First-principles data

Crystal; Symmetry; Method; Cell volume per atom [Å³ per atom]
Er2PtAu; Pmc21; r2SCAN; 22.0